Formula  System  Functional  Remark  Ru Bader charge (ground state) [e]  Q_Bader of Ru (final state, incl. core-hole charge) [e]
H_fcc/Ru(0001) at θ_H = 1  surface Ru atom (bonded to 2 H and 9 Ru, and to C of the adsorbate; 0.1 Å above the adsorbate-free surface's top heavy atom) beside intact adsorbed CF2, adsorbate coverage of 0.99 per nm²  r2SCAN on r2SCAN+rVV10 geometries  at best metastable, as a reacted form is lower; a bond of the surface opens  0.22  -0.12